When one impact of a neutral 25 eV Ne atom on NH<sub>2</sub>/NH-terminated amorphous Si<sub>3</sub>N<sub>4</sub> after structural rearrangement (normal incidence, aimed 0.1 Å from the highest Si atom, on a line passing 0.60 Å from H 0.7 Å above the top and 0.66 Å from N at the top, slab at 0 K, depth measured below the host's highest atom, negative above it) is calculated with r2SCAN molecular dynamics (remark: one trajectory, not a mean; a learned potential made the glass), the projectile kinetic energy at 27.4 fs is 6.57 eV, the projectile kinetic energy at 36.4 fs is 3.53 eV, the projectile kinetic energy at 48.4 fs is 2.89 eV, the projectile kinetic energy at 59.7 fs is 3.39 eV, the projectile kinetic energy at 70.5 fs is 3.91 eV and the projectile kinetic energy at 80.2 fs is 4.07 eV.
When one impact of a neutral 50 eV Ne atom on fluorinated (-111) surface of monoclinic HfO<sub>2</sub> with 18.3 fluorine atoms per square nanometer (normal impact, in-plane distance from the aim point 1.14 Å for F (height 1.0 Å) and 1.30 Å for Hf (depth 0.5 Å), sample at 0 K, depths referenced to the topmost host atom, negative outward) is calculated with r2SCAN molecular dynamics (remark: one trajectory, not a mean), the projectile kinetic energy at 435 fs is 0.49 eV.
We ran r2SCAN molecular dynamics on one impact of a neutral 25 eV Kr atom on clean (110)-oriented molybdenum surface (normally incident, aimed 0.87 Å from a top-layer Mo atom and 0.84 Å from one 2.1 Å deep, substrate temperature 0 K, depths relative to the highest substrate atom, negative above it) (remark: one trajectory, not a mean) and found that its projectile kinetic energy at 51.2 fs is 4.81 eV, its projectile kinetic energy at 77 fs is 1.62 eV, its projectile kinetic energy at 104.4 fs is 2.66 eV, its projectile kinetic energy at 130.3 fs is 3.02 eV, its projectile kinetic energy at 179.2 fs is 3.09 eV and its projectile kinetic energy at 203.5 fs is 3.07 eV.
We ran r2SCAN molecular dynamics on one impact of a neutral 5 eV Cl atom on rearranged form of amorphous SiO2 with F (incident along the normal, on a line that passes 0.56 Å from F 1.4 Å below the top and 0.92 Å from Si 2.3 Å below the top, slab at 0 K, depths below the host's highest atom, negative above it) (remark: the total energy wasn't well conserved; one trajectory, not a mean; a learned potential made the glass) and found that its projectile kinetic energy at 124.2 fs is 0.14 eV, its projectile kinetic energy at 166.2 fs is 0.15 eV, its projectile kinetic energy at 250.2 fs is 0.55 eV, its projectile kinetic energy at 280.2 fs is 1.18 eV, its projectile kinetic energy at 304.2 fs is 1.23 eV and its projectile kinetic energy at 352.2 fs is 1.21 eV.